Simulation summary

crystal & system & functional & remark & result \\
\hline
β-Si$_{3}$N$_{4}$(0001) with respective NH$_{2}$ and NH surface densities of 6.0 and 6.0 nm⁻² & reaction N-H* + P(NMe2)3 → N-P(NMe2)2* + HNMe2 (first ligand exchange), 1.50 nm² cell & r2SCAN+rVV10 & this method missed its lab check on barriers & activation barrier (from the adsorbed state) 1.91 eV; transition-state energy (relative to the separated reactants) 1.24 eV; reverse barrier (from the adsorbed products) 2.16 eV; overall barrier (largest rise from any state to a later one, desorption included) 1.91 eV \\
bare α-Al2O3(0001) & reaction SiCl4 → SiCl3* + Cl* (dissociative adsorption), 1.37 nm² cell & rev-vdW-DF2//r2SCAN+rVV10 & r2SCAN+rVV10 missed its lab check on barriers & activation barrier (from the adsorbed state) 0.65 eV; transition-state energy (relative to the separated reactants) 0.02 eV; reverse barrier 1.88 eV; overall barrier (largest rise from any state to a later one) 0.65 eV \\
otherwise H-covered 3C-SiC(001)-2×1 & reaction CH3* + H* → CH2* + H2(g) (elimination from an adsorbed fragment; the group's H leaves with the other site's H) at the two atoms of one dimer (Si-CH3 and Si-H), 1.52 nm² cell & HSE06-D3(BJ)//r2SCAN+rVV10 & not checked against measurements; a spin crossing wasn't calculated & activation barrier 3.75 eV; reverse barrier (from the adsorbed products) 0.20 eV \\
bare α-quartz SiO2(0001), closed by siloxane bridges & etch step (*O)3SiF + HCl(g) → (*O)2SiClF + *OH (HCl breaking the Si-O back bond; once the site has reacted with 1 HF), 1.44 nm² cell & HSE06-D3(BJ)//r2SCAN+rVV10 with a CCSD(T) cluster correction & r2SCAN+rVV10 missed its lab check on barriers & activation barrier (from the adsorbed state) 1.63 eV; transition-state energy (relative to the separated reactants) 1.41 eV; reverse barrier 0.47 eV; overall barrier (largest rise from any state to a later one) 1.63 eV \\